Computed values

HfSc<sub>14</sub>Ti (Amm2, orthorhombic), neutral Ti self-interstitial, 32-site supercell by PBEsol -> density of states within about 0.4 eV of the Fermi level 1.457 states/eV per atom
GaPt<sub>3</sub>, (101)-oriented slab, t ≈ 9 Å, outermost Pt atoms replaced with Pd by r2SCAN -> work function 4.89 eV
NiPt<sub>3</sub>(11-20) slab (R-3m, rhombohedral), film 8.2 angstroms in thickness by HSE03 -> density of states within about 0.2 eV of the Fermi level 0.482 states/eV per atom, spin polarisation near the Fermi level -34.26 %, largest spin moment on one atom 1.432 μB
Ga<sub>2</sub>S<sub>2</sub>Te (I4<sub>1</sub>md, tetragonal), S-site Br, substituted fraction x = 1/12 by PBEsol -> calculated widest gap near the Fermi level 1.700 eV, calculated gap between filled and empty levels 0.000 eV